DFT results

PBEsol, quasi-harmonic to first order run on Zr₂RuSi₂ (space group P4/mbm) finished: PBEsol coefficient of linear thermal expansion (CLTE) at 300 K, averaged over the three axes = 6.9 ppm/K, linear thermal expansivity α averaged from 300 K to 1000 K using the PBEsol functional = 7.5 ppm/K, thermodynamic Gruneisen parameter γth from PBEsol at T = 300 K = 1.62, isochoric thermal pressure coefficient at 300 K calculated with the PBEsol functional = 3.67 MPa/K
PBEsol, quasi-harmonic to first order run on TlPb₂Bi (space group P4/mmm) finished: PBEsol coefficient of linear thermal expansion (CLTE) at 300 K, averaged over the three axes = 27.1 ppm/K, thermodynamic Gruneisen parameter γth from PBEsol at T = 300 K = 2.67, isochoric thermal pressure coefficient at 300 K calculated with the PBEsol functional = 3.71 MPa/K